Computed values

Q: What does r2SCAN give for melt-quenched amorphous zinc indium germanium oxide (In/(Zn+In+Ge) = 0.22, Ge/(Zn+In+Ge) = 0.08) (remark: a learned potential made the glass)?
A: The static dielectric constant is 13.5.

Q: What does r2SCAN give for melt-quenched amorphous hafnium scandium silicon oxide (Sc/(Hf+Sc+Si) = 0.18, Si/(Hf+Sc+Si) = 0.09) (remark: a learned potential made the glass)?
A: The static dielectric constant is 17.3.

Task: estimate the r2SCAN+rVV10 result for melt-quenched amorphous HfLaON (33.4 at.% Hf, 5 at.% La, 36.4 at.% O and 25.3 at.% N) (remark: a learned potential made the glass).
Answer: ρ 9.445 g/cc, Young's modulus 145 GPa, average cation coordination number 6.01, average bond distance 2.188 angstrom and E_form -2.88 eV/atom

Q: What does r2SCAN give for melt-quenched amorphous tin indium silicon gallium oxide (In/(Sn+In+Si+Ga) = 0.29, Si/(Sn+In+Si+Ga) = 0.27, Ga/(Sn+In+Si+Ga) = 0.06) (remark: a learned potential made the glass)?
A: The static dielectric constant is 10.7.

Q: What does r2SCAN give for amorphous Al51Ba39Hf10 oxide (remark: a learned potential made the glass)?
A: The static dielectric constant is 11.8.

Q: What does r2SCAN with HSE06's shift give for amorphous Ge32As17Se51 (remark: a learned potential made the glass)?
A: The n at 1550 nm is 3.042.

Task: estimate the r2SCAN+rVV10 result for melt-quenched amorphous Ge-Se-Te (44 at.% Se and 12 at.% Te, balance Ge) (remark: a learned potential made the glass).
Answer: ρ 4.803 g/cc, Young's modulus 24.6 GPa, average coordination number Z 2.87, average bond distance 2.503 angstrom and E_form -0.110 eV/atom

Task: estimate the r2SCAN with HSE06's shift result for melt-quenched amorphous hafnium lanthanum aluminum titanium oxide (La/(Hf+La+Al+Ti) = 0.24, Al/(Hf+La+Al+Ti) = 0.11, Ti/(Hf+La+Al+Ti) = 0.11) (remark: a learned potential made the glass).
Answer: calculated Tauc optical gap 4.46 eV and n at 633 nm 2.073

Task: estimate the r2SCAN result for amorphous C47Si46H7 at 2.418 g/cm³ (remark: a learned potential made the glass).
Answer: static dielectric constant 11.7

Q: What does r2SCAN with HSE06's shift give for melt-quenched amorphous Se-Si (16 at.% Si, balance Se) (remark: a learned potential made the glass)?
A: The n at 1550 nm is 2.346.

Task: estimate the a learned potential result for melt-quenched amorphous S-As-Sb-Si-Te (24 at.% As, 23 at.% Sb, 11.5 at.% Si and 5.8 at.% Te, balance S).
Answer: ρ 3.841 g/cc, atomic density 33.98 atoms/nm³ and MCN 2.786

Q: What does r2SCAN+D3 give for amorphous Ge23S77 (remark: a learned potential made the glass)?
A: The E_form is -0.170 eV/atom.

Task: estimate the r2SCAN with HSE06's shift result for amorphous Sn59In27Ga14 oxide (remark: a learned potential made the glass).
Answer: n at 633 nm 2.075

Q: What does r2SCAN with HSE06's shift give for melt-quenched amorphous SiAlBON (25.1 at.% Si, 10.2 at.% Al, 3.9 at.% B, 39.5 at.% O and 21.3 at.% N) (remark: a learned potential made the glass)?
A: The calculated Tauc optical gap is 5.46 eV and the n at 633 nm is 1.711.

Q: What does r2SCAN with HSE06's shift give for amorphous Al73B11Si8Ti8 oxide (remark: a learned potential made the glass)?
A: The calculated Tauc optical gap is 4.36 eV and the n at 633 nm is 1.695.

Task: estimate the r2SCAN with HSE06's shift result for melt-quenched amorphous (In0.81Ga0.19)2O3 (remark: a learned potential made the glass).
Answer: n at 633 nm 2.111

Task: estimate the r2SCAN+rVV10 result for melt-quenched amorphous zirconium tantalum lanthanum silicon oxide (Ta/(Zr+Ta+La+Si) = 0.31, La/(Zr+Ta+La+Si) = 0.24, Si/(Zr+Ta+La+Si) = 0.08) (remark: a learned potential made the glass).
Answer: ρ 6.260 g/cc, Young's modulus 105 GPa, average cation coordination number 6.21, average bond distance 2.170 angstrom and E_form -3.45 eV/atom

Q: What does r2SCAN+rVV10 give for melt-quenched amorphous lanthanum hafnium yttrium tantalum oxide (Hf/(La+Hf+Y+Ta) = 0.2, Y/(La+Hf+Y+Ta) = 0.16, Ta/(La+Hf+Y+Ta) = 0.14) (remark: a learned potential made the glass)?
A: The ρ is 6.996 g/cc, the Young's modulus is 98.8 GPa, the average cation coordination number is 6.49, the average bond distance is 2.324 angstrom and the E_form is -3.68 eV/atom.

Q: What does r2SCAN with HSE06's shift give for amorphous Al59Sr31Si10 oxide (remark: a learned potential made the glass)?
A: The calculated Tauc optical gap is 5.45 eV and the n at 633 nm is 1.651.

Q: What does r2SCAN+rVV10 give for melt-quenched amorphous silicon lanthanum aluminum calcium oxide (La/(Si+La+Al+Ca) = 0.25, Al/(Si+La+Al+Ca) = 0.11, Ca/(Si+La+Al+Ca) = 0.08) (remark: a learned potential made the glass)?
A: The ρ is 3.626 g/cc, the Young's modulus is 70.0 GPa, the average cation coordination number is 4.99, the average bond distance is 2.035 angstrom and the E_form is -3.25 eV/atom.

Task: estimate the r2SCAN with HSE06's shift result for melt-quenched amorphous tin gallium oxide (Ga/(Sn+Ga) = 0.26) (remark: a learned potential made the glass).
Answer: n at 633 nm 2.046

Task: estimate the r2SCAN+rVV10 result for melt-quenched amorphous hafnium silicon aluminum oxide (Si/(Hf+Si+Al) = 0.25, Al/(Hf+Si+Al) = 0.11) (remark: a learned potential made the glass).
Answer: ρ 7.077 g/cc, Young's modulus 130 GPa, average cation coordination number 5.56, average bond distance 1.992 angstrom and E_form -3.47 eV/atom

Q: What does r2SCAN give for melt-quenched amorphous Si0.822C0.178:H (27 at.% H, 1.908 g/cc) (remark: a learned potential made the glass)?
A: The static dielectric constant is 11.6.

Task: estimate the a learned potential result for amorphous Ge10As6Ga6Se69.4Te8.6.
Answer: ρ 4.336 g/cc, atomic density 31.96 atoms/nm³ and MCN 2.41

Q: What does r2SCAN with HSE06's shift give for amorphous Zr73La21Ti6 oxide (remark: a learned potential made the glass)?
A: The calculated Tauc optical gap is 4.83 eV and the n at 633 nm is 2.149.

Q: What does r2SCAN with HSE06's shift give for melt-quenched amorphous aluminum titanium oxide (Al0.9Ti0.1O1.55) (remark: a learned potential made the glass)?
A: The calculated Tauc optical gap is 4.36 eV and the n at 633 nm is 1.761.

Q: What does r2SCAN+rVV10 give for amorphous Ge47Se39Te14 (remark: a learned potential made the glass)?
A: The ρ is 4.982 g/cc, the Young's modulus is 29.2 GPa, the average coordination number Z is 2.90, the average bond distance is 2.542 angstrom and the E_form is -0.0850 eV/atom.

Q: What does r2SCAN+rVV10 give for melt-quenched amorphous zirconium titanium lanthanum oxide (Ti/(Zr+Ti+La) = 0.33, La/(Zr+Ti+La) = 0.15) (remark: a learned potential made the glass)?
A: The ρ is 5.241 g/cc, the Young's modulus is 124 GPa, the average cation coordination number is 6.45, the average bond distance is 2.151 angstrom and the E_form is -3.59 eV/atom.

Task: estimate the r2SCAN+rVV10 result for melt-quenched amorphous Te-Ge (41 at.% Ge, balance Te) (remark: a learned potential made the glass).
Answer: ρ 5.516 g/cc, Young's modulus 27.0 GPa, average coordination number Z 2.84, average bond distance 2.704 angstrom and E_form 0.0546 eV/atom

Q: What does r2SCAN+rVV10 give for melt-quenched amorphous Te-Se-Ge (42 at.% Se and 10 at.% Ge, balance Te) (remark: a learned potential made the glass)?
A: The ρ is 5.019 g/cc, the Young's modulus is 16.8 GPa, the average coordination number Z is 2.28, the average bond distance is 2.578 angstrom and the E_form is 0.0105 eV/atom.

Q: What does r2SCAN with HSE06's shift give for melt-quenched amorphous Sb-Se-Ge (38 at.% Se and 17 at.% Ge, balance Sb) (remark: a learned potential made the glass; this method failed a lab check: Tauc gap, between like materials)?
A: The calculated Tauc optical gap is 0.516 eV.

Q: What does r2SCAN give for melt-quenched amorphous HfAlON (32.1 at.% Hf, 3.6 at.% Al, 54.1 at.% O and 10.3 at.% N) (remark: a learned potential made the glass)?
A: The static dielectric constant is 18.6.